{"formula": "otherwise H-covered Si(001) with a (2×1) reconstruction", "case": "reaction H2O(g) → OH* + H* (dissociative adsorption) at neighbouring atoms of two dimers in one row (bare Si and bare Si), 2.36 nm² supercell", "xc": "ωB97M-V//r2SCAN+rVV10", "remark": "not checked against measurements", "adsorption energy before reaction (negative if bound) [eV]": -0.97, "reaction energy (from the separated reactants to the product) [eV]": -3.23}
{"formula": "α-cristobalite SiO2(101) surface with 2.4 trimethylsiloxy groups/nm² and 2.4 OH/nm²", "case": "etch step (*O)Si(CH3)3 + HF(g) → (*O)SiF(CH3)2 + CH4(g) (HF replacing CH3), 1.63 nm² supercell", "xc": "ωB97M-V//r2SCAN+rVV10", "remark": "not checked against measurements", "adsorption energy before reaction (negative if bound) [eV]": -0.36, "reaction energy (from the separated reactants to the separated products) [eV]": -1.72, "reaction energy (from the separated reactants to the separated products, at the best site found) [eV]": -1.92, "reaction energy (from the separated reactants to the adsorbed products, before desorption) [eV]": -1.90}